First-principles data

1. clean monoclinic HfO2(-111) surface, Sn atom (bonded to 4 N, and to 2 O of the surface) of intact adsorbed Sn(NMe2)4, coverage 0.76 per nm²: HSE06 ΔSCF on r2SCAN+rVV10 geometries (remark: its lab check passed, but had no case like this; its calibration, in a metal, may not carry over) Sn 3d5/2 core ionization energy (relative to the vacuum level of the surface with no adsorbate, calibrated using one experimental peak) 491.20 eV